First-principles data

silicon(IV) oxide (P3121), (01-11) face, α-quartz structure, 16.7 Å slab, relaxed in the 1×1 cell, cut between atomic planes 0.94 Å apart, with O outermost on both sides
functional: r²SCAN
remark: the slab may have begun to change phase, so it may depend on the thickness; the clean faces are a reconstruction, which may need heat to form; may depend on the slab's thickness; the indices depend on the axes' setting, which may be turned 180° about c from the usual one; on a k-mesh that may miss the band edges
calculated band gap Eg of the slab (surface states included): 6.19 eV